First-principles data

Within PET-OMat-S (machine-learned potential), MoRuIrO6 (P3m1) (+1% biaxial strain in the (0001) plane, other dimensions held) (remark: without LO-TO splitting) is found to have a maximum zone-center phonon frequency (no LO-TO splitting) of 583 1/cm.
Within HSE06, M'-GdTaO4 (+2% biaxial strain in the (001) plane, other dimensions held) (remark: without LO-TO splitting) is found to have a maximum zone-center phonon frequency (no LO-TO splitting) of 797 1/cm.
CdSnGeZnO4 (Pm) (+1.5% shear strain between [010] and [001]) was studied in PBEsol (remark: without LO-TO splitting), where its maximum zone-center phonon frequency (no LO-TO splitting) equals 590 1/cm.
Al2TaC3 (P-3m1) (-2% biaxial strain in the (10-10) plane) was studied in r2SCAN (remark: without LO-TO splitting), where its maximum zone-center phonon frequency (no LO-TO splitting) equals 706 1/cm.
Within PET-MAD-S 1.6 (machine-learned potential), Ti4AsSbBi2 (P2/m) (remark: without LO-TO splitting) is found to have a maximum zone-center phonon frequency (no LO-TO splitting) of 280 1/cm.
Within r2SCAN, Fe5NiGa2 (I4/mmm) (remark: without LO-TO splitting) is found to have a maximum zone-center phonon frequency (no LO-TO splitting) of 307 1/cm.
Within PBEsol, CsNbO3 (R3m) (remark: without LO-TO splitting) is found to have a maximum zone-center phonon frequency (no LO-TO splitting) of 637 1/cm.
Within PBEsol, Nb5Ta (C2/m) (remark: without LO-TO splitting) is found to have a maximum zone-center phonon frequency (no LO-TO splitting) of 196 1/cm.
Rb3KI4 (Cmmm) (-1% biaxial strain in the (001) plane) was studied in r2SCAN (remark: without LO-TO splitting), where its maximum zone-center phonon frequency (no LO-TO splitting) equals 104 1/cm.
Y4LiZn (P4/mmm) was studied in r2SCAN (remark: without LO-TO splitting), where its maximum zone-center phonon frequency (no LO-TO splitting) equals 336 1/cm.
AuMg4 (I4/mmm) was studied in r2SCAN (remark: without LO-TO splitting), where its maximum zone-center phonon frequency (no LO-TO splitting) equals 293 1/cm.
FePt2 (Immm) was studied in PBEsol (remark: without LO-TO splitting), where its maximum zone-center phonon frequency (no LO-TO splitting) equals 220 1/cm.
Au4TeSe5 (I4/m) was studied in r2SCAN (remark: without LO-TO splitting), where its maximum zone-center phonon frequency (no LO-TO splitting) equals 159 1/cm.
Within PBEsol, MoPt3 (Pmmm) (remark: without LO-TO splitting) is found to have a maximum zone-center phonon frequency (no LO-TO splitting) of 199 1/cm.
BaIrRhO6 (P312) was studied in HISS (remark: without LO-TO splitting), where its maximum zone-center phonon frequency (no LO-TO splitting) equals 764 1/cm.
Fe4Al3 (I4/mmm) (+4.5% uniaxial strain along [001], other dimensions held) was studied in MEAM (force field) (remark: without LO-TO splitting), where its maximum zone-center phonon frequency (no LO-TO splitting) equals 334 1/cm.
Rb2BaPtO4 (I-4m2) was studied in MACE-MPA-0 (machine-learned potential) (remark: without LO-TO splitting), where its maximum zone-center phonon frequency (no LO-TO splitting) equals 594 1/cm.
HgCd2ZnTe4 (I-4) was studied in r2SCAN (remark: without LO-TO splitting), where its maximum zone-center phonon frequency (no LO-TO splitting) equals 168 1/cm.
Within PBEsol, HfRhBi (F-43m) (remark: without LO-TO splitting) is found to have a maximum zone-center phonon frequency (no LO-TO splitting) of 188 1/cm.
Na2YSbTe4 (P2/m) was studied in r2SCAN (remark: without LO-TO splitting), where its maximum zone-center phonon frequency (no LO-TO splitting) equals 181 1/cm.
Within PBEsol, CsNaCdS2 (I-4m2) (remark: without LO-TO splitting) is found to have a maximum zone-center phonon frequency (no LO-TO splitting) of 289 1/cm.
MgSc2Au (Fm-3m) was studied in PBEsol (remark: without LO-TO splitting), where its maximum zone-center phonon frequency (no LO-TO splitting) equals 276 1/cm.
RbLaTl2I6 (R3) was studied in PBEsol (remark: without LO-TO splitting), where its maximum zone-center phonon frequency (no LO-TO splitting) equals 130 1/cm.
Within PBEsol, Rb2PdSe2 (Immm) (remark: without LO-TO splitting) is found to have a maximum zone-center phonon frequency (no LO-TO splitting) of 234 1/cm.
Within HSE06, Cu3Zn2Al (Cmmm) (on the lattice of Au3Zn2Al) (remark: without LO-TO splitting) is found to have a maximum zone-center phonon frequency (no LO-TO splitting) of 194 1/cm.
MnPd2PtO6 (Cmmm) was studied in PBEsol (remark: without LO-TO splitting), where its maximum zone-center phonon frequency (no LO-TO splitting) equals 726 1/cm.
Within rev-vdW-DF2, WMoS4 (P-6m2) (remark: without LO-TO splitting) is found to have a maximum zone-center phonon frequency (no LO-TO splitting) of 460 1/cm.
Within PBEsol, Li2Ta2SeS3 (P3m1) (-0.75% uniaxial strain along [1-100]) (remark: without LO-TO splitting) is found to have a maximum zone-center phonon frequency (no LO-TO splitting) of 452 1/cm.
PtPdNi2Si2 (P4mm) was studied in PBEsol (remark: without LO-TO splitting), where its maximum zone-center phonon frequency (no LO-TO splitting) equals 446 1/cm.
KGaSe2 (I4/mcm) (on the lattice of KGaPo2) was studied in HISS (remark: without LO-TO splitting), where its maximum zone-center phonon frequency (no LO-TO splitting) equals 244 1/cm.
SrAuCuGe2 (I-4m2) (+2.25% biaxial strain in the (001) plane, other dimensions held) was studied in PBEsol (remark: without LO-TO splitting), where its maximum zone-center phonon frequency (no LO-TO splitting) equals 198 1/cm.
1T-VTe2 (P-3m1) (-1.5% biaxial strain in the (0001) plane) was studied in HSE06+D3(BJ) (remark: without LO-TO splitting), where its maximum zone-center phonon frequency (no LO-TO splitting) equals 271 1/cm.